Calculated properties

When As on Ga's site in beta-Ga2O3 (C2/m) (on the Ga site with 6 O neighbours at a mean 2.00 Å, net spin 1 μB at charge +1 and 0 μB at charge 0, in a metastable form at charge +1) is calculated with DFT-r2SCAN (remark: one charge is never the lowest (negative U); this method missed its lab check), the transition level above valence band (+1/0) is 1.83 eV and the transition level below conduction band (+1/0) is 1.19 eV.

We ran DD-RSH-CAM on the point defect Be$_{Hf}$ in HfZrO$_{4}$ (hafnium zirconate) (No. 4) (alloy with ordered site occupancies) and found that its transition level above valence band (0/-2) is 2.25 eV and its transition level below conduction band (0/-2) is 4.47 eV.